Calculated properties

When the (010) surface of SrCa5Se6 (C2/m) (12.6 Å film) is calculated with HISS (remark: doubtful: it includes the strain energy of another functional's geometry), the E_surf is 0.90 J/m2.
We ran HSE on a neutral niobium-on-tantalum antisite in TaNb2W3C3 (P3m1) (36-atom cell, from the pure elements) (remark: doubtful: it includes the strain energy of another functional's geometry) and found that its defect formation energy is 0.11 eV.
We ran r²SCAN on Ag substituting for Ta in B-Ta2O5 (C2/c) (1 in 8) and found that its substitution energy is 13.80 eV.
We ran HSE on Mg2AgInSe4 (I-42m) and found that its stiffness matrix element C44 is 23.17 GPa, its Poisson's ratio from the Hill-averaged bulk and shear moduli is 0.352, its longitudinal sound speed in the polycrystalline material is 3.968 km s⁻¹, its polycrystalline transverse sound velocity is 1.897 km s⁻¹ and its Debye temperature ΘD from the average sound velocity is 211.2 K.
When a (11-20)-oriented SrCaNF surface (R3m) (10.8 Å film) is calculated with GGA-PBEsol, the IP is 2.69 eV.
When a neutral Nb vacancy (site 1 of 2) in Nb4GeSe8 (P-1) (26-atom cell) is calculated with rVV10, the density of states within about 0.4 eV of the Fermi energy is 0.433 states/eV per atom.
We ran GGA-PBEsol on the (11-20) surface of SrGeF6 (R-3m) (7.1 Å film) and found that its computed Eg is 5.81 eV.
We ran r²SCAN on a (001)-oriented LaFeAl4 surface (Pmma) (13.8 Å film) and found that its work function is 3.00 eV.